At the r2SCAN meta-GGA level, GeSiO4 in No. 65 ((010) biaxial strain, ε = -0.8%) shows a strain-induced change in total energy of 3.204 meV atom⁻¹ and an avg. in-plane stress (+ = tension) of -6.886 GPa.